Simulation summary

## added B atom in a-Mo$_2$C, relaxation started from the biggest holes in the network, averaged over sites
r²SCAN results
remark: a learned potential made the glass
electrons lost by B at its resting site (Bader analysis): -0.30 e
atomic volume of B at its relaxed site from Bader analysis: 8.2 Å3
local magnetic moment of B in the relaxed position: 0 Bohr magnetons
separation of the boron atom from its closest neighbor in the relaxed state: 1.72 Å

## Ni$_2$Al$_3$ (#164), B interstitial (B$_{\mathrm{i}}$), alternative low-energy site, B kicks out a host Ni atom and occupies its site, coordinated by 8 Al and 3 Ni, 0.23 Å from the nearest ideal Ni position, with host Ni displaced off-lattice
r²SCAN results
Bader charge on B: -2.02 e
boron atomic volume V from Bader partitioning: 17.8 Å3

## wurtzite BeO (P63mc), B on Be's site next to B on Be's site, charge 0, atom: B with 3 O at 1.40 to 1.64 Å and 1 B at 1.73 Å, part of the defect
r²SCAN results
ground-state Bader charge of B: 1.61 e

## Ti$_2$AlN (#194), boron trapped by the nitrogen vacancy, B in 6-fold Ti coordination
r²SCAN results
Bader charge on B: -1.86 e
boron atomic volume V from Bader partitioning: 13.3 Å3